Al2W5 [R-3m] by DFT (PBEsol) (remark: without LO-TO splitting) -> ω_max(Γ) 323 cm^-1
MnRh2TeO8 [P2/m] by MACE-MPA-0 (machine-learned potential) (remark: doubtful; without LO-TO splitting) -> ω_max(Γ) 568 cm^-1
BaAg2TiSSe3 [Cm] by MACE-MPA-0 (machine-learned potential) (remark: without LO-TO splitting) -> ω_max(Γ) 365 cm^-1
Sc2CuAl3 [P3m1] by HSE06 hybrid DFT (remark: without LO-TO splitting) -> ω_max(Γ) 389 cm^-1